Computed values

delafossite CuCrO2 | r²SCAN+U | density: 5.62 g/cm³ | energy above competing phases: -50 meV/atom
ordered SrHf0.5Zr0.5O3 in No. 87 | GW (G0W0 from r²SCAN) | computed band gap: 6.09 eV